First-principles data

## Cs4NaLiB2P4 (space group Cm, no. 8)
SevenNet-l3i5 (machine-learned potential) results
minimum optical phonon frequency ω_min at the Γ point (imaginary modes negative): 26.19 cm⁻¹

## BaSbSe2F (space group P2_1/c, no. 14)
rVV10 results
minimum optical phonon frequency ω_min at the Γ point (imaginary modes negative): 23.34 cm⁻¹

## Sc3BiO7 (space group Cmcm)
SevenNet-0 (machine-learned potential) results
minimum optical phonon frequency ω_min at the Γ point (imaginary modes negative): -129.2 cm⁻¹

## Fe2Ni9Ge (space group P4/mmm, no. 123)
MACE-MPA-0 (machine-learned potential) results
minimum optical phonon frequency ω_min at the Γ point (imaginary modes negative): 102.9 cm⁻¹

## Fe6Co2PdNi (space group P4mm)
EAM (force field) results
remark: doubtful: it relaxed to a cell whose proportions differ from the given one's by over 8%
minimum optical phonon frequency ω_min at the Γ point (imaginary modes negative): 79.07 cm⁻¹

## Pd3In2Sn3 (space group R-3m, no. 166)
DFT-LDA results
minimum optical phonon frequency ω_min at the Γ point (imaginary modes negative): -80.32 cm⁻¹

## LuRhIn5 (space group P4/mmm, no. 123)
r2SCAN meta-GGA results
minimum optical phonon frequency ω_min at the Γ point (imaginary modes negative): 61.76 cm⁻¹
reflectivity R(λ = 589 nm): 59.67 %
589 nm refractive index: 3.206
extinction coefficient at 589 nm: 3.756
193 nm refractive index: 1.145
extinction coefficient at 193 nm: 2.227

## PdAu5Ni4 (space group Cmmm, no. 65)
DFT (PBEsol) results
minimum optical phonon frequency ω_min at the Γ point (imaginary modes negative): 63.97 cm⁻¹

## Mg2GaN (space group R-3m, no. 166)
DFT (PBEsol) results
minimum optical phonon frequency ω_min at the Γ point (imaginary modes negative): 53.20 cm⁻¹

## Bi2Sb2STe5 (space group R3m, no. 160)
PET-OMat-S+D3(BJ) (machine-learned potential) results
minimum optical phonon frequency ω_min at the Γ point (imaginary modes negative): 18.52 cm⁻¹

## Si4CSn3 (space group R3m, no. 160)
SevenNet-0 (machine-learned potential) results
minimum optical phonon frequency ω_min at the Γ point (imaginary modes negative): 41.31 cm⁻¹

## In2GaTeSe2 (space group Cm, no. 8)
PET-OMat-S+D3(BJ) (machine-learned potential) results
minimum optical phonon frequency ω_min at the Γ point (imaginary modes negative): 36.02 cm⁻¹

## In2PbFeCl6 (space group R-3, no. 148)
MACE-MPA-0 (machine-learned potential) results
minimum optical phonon frequency ω_min at the Γ point (imaginary modes negative): 38.00 cm⁻¹

## Ca2RhAlO6 (space group C2/m, no. 12)
SevenNet-0 (machine-learned potential) results
minimum optical phonon frequency ω_min at the Γ point (imaginary modes negative): 78.11 cm⁻¹

## BaHfNb2O8 (space group P-3m1)
DFT (PBEsol) results
minimum optical phonon frequency ω_min at the Γ point (imaginary modes negative): -48.43 cm⁻¹

## La3Au2 (space group P4/mbm, no. 127)
DFT (PBEsol) results
minimum optical phonon frequency ω_min at the Γ point (imaginary modes negative): 16.77 cm⁻¹

## Zr3ZnIn2 (space group P4/mmm, no. 123)
PET-MAD-S 1.6 (machine-learned potential) results
minimum optical phonon frequency ω_min at the Γ point (imaginary modes negative): 69.47 cm⁻¹

## Ba2SrMgTe4 (space group P2/m, no. 10)
DFT (PBEsol) results
minimum optical phonon frequency ω_min at the Γ point (imaginary modes negative): 40.81 cm⁻¹

## CoNi5Si3 (space group I-4m2, no. 119)
PET-OMat-S (machine-learned potential) results
minimum optical phonon frequency ω_min at the Γ point (imaginary modes negative): 124.8 cm⁻¹

## Ni6FeIr (space group P-3m1, no. 164)
MACE-MPA-0 (machine-learned potential) results
minimum optical phonon frequency ω_min at the Γ point (imaginary modes negative): 89.66 cm⁻¹

## Hg3Zn5S6Te2 (space group P3m1, no. 156)
PET-OMAD-S (machine-learned potential) results
minimum optical phonon frequency ω_min at the Γ point (imaginary modes negative): 14.63 cm⁻¹

## GaAl4N5 (space group I-4, no. 82), +3% uniaxial strain parallel to [110]
DFT (PBEsol) results
minimum optical phonon frequency ω_min at the Γ point (imaginary modes negative): 242.6 cm⁻¹
one-third of the trace of the high-frequency dielectric tensor: 4.883
directionally averaged long-wavelength refractive index: 2.210

## C17H10FN3O2 (space group P-1, no. 2), under 4.5 GPa pressure
HSE06+D3(BJ) results
remark: doubtful: the cell isn't fully relaxed
minimum optical phonon frequency ω_min at the Γ point (imaginary modes negative): 42.36 cm⁻¹

## GaBPAs (space group R3m, no. 160)
optB88-vdW results
minimum optical phonon frequency ω_min at the Γ point (imaginary modes negative): 98.52 cm⁻¹

## Cs2BaClI3 (space group Immm)
PET-OMat-S (machine-learned potential) results
minimum optical phonon frequency ω_min at the Γ point (imaginary modes negative): -35.16 cm⁻¹

## C5H5Br5 (space group P2_1/c, no. 14), under 8 GPa pressure
rVV10 results
minimum optical phonon frequency ω_min at the Γ point (imaginary modes negative): 50.51 cm⁻¹

## Pb2LaBiO6 (space group C2/m)
DFT (PBEsol) results
minimum optical phonon frequency ω_min at the Γ point (imaginary modes negative): -35.79 cm⁻¹

## BaLa2SnO6 (space group R-3)
DFT (PBEsol) results
minimum optical phonon frequency ω_min at the Γ point (imaginary modes negative): 79.41 cm⁻¹

## Ti2AlSi2 (space group Immm, no. 71)
DFT (PBEsol) results
minimum optical phonon frequency ω_min at the Γ point (imaginary modes negative): 140.7 cm⁻¹

## Na3AsS4 (space group I-42m)
PET-OMAD-S (machine-learned potential) results
remark: doubtful: it relaxed to a cell whose proportions differ from the given one's by over 8%
minimum optical phonon frequency ω_min at the Γ point (imaginary modes negative): 59.72 cm⁻¹

## SrGeBr6 (space group R-3m, no. 166)
DFT (PBEsol) results
remark: doubtful: it relaxed to a cell whose proportions differ from the given one's by over 8%
minimum optical phonon frequency ω_min at the Γ point (imaginary modes negative): -49.42 cm⁻¹

## Cs2InH5 (space group P4/mmm, no. 123)
DFT (PBEsol) results
minimum optical phonon frequency ω_min at the Γ point (imaginary modes negative): 43.57 cm⁻¹